Compound; Space group; System; Method; Result
hexagonal InBNP; P-6m2; -; PBE+D3(BJ); lowest zone-center optical phonon frequency (negative if imaginary) -138.4 cm⁻¹
cubic SnHf₃O₈; P-43m; -; DFT (r2SCAN); "lowest zone-center optical phonon frequency (negative if imaginary) 111.9 cm⁻¹; ⟨ε∞⟩ 4.729; orientationally averaged refractive index in the long-wavelength limit 2.175; birefringence (ne − no) 0.000"
orthorhombic Ag₂Li₃F₅; Immm; -; DFT (PBEsol); lowest zone-center optical phonon frequency (negative if imaginary) -96.07 cm⁻¹
LaB6; Pm-3m; at 6 GPa; DFT (r2SCAN); lowest zone-center optical phonon frequency (negative if imaginary) 204.5 cm⁻¹